Computed values

[BLYP+SOC] AcSCl (No. 216), +1% biaxial strain in the (111) plane: volume = 31.2 Å³ per atom
[PET-MAD-S 1.6+D3(BJ) (machine-learned potential)] PdPbF₆ (No. 148), +1% biaxial strain in the (0001) plane (remark: without LO-TO splitting): highest zone-center phonon = 558 cm⁻¹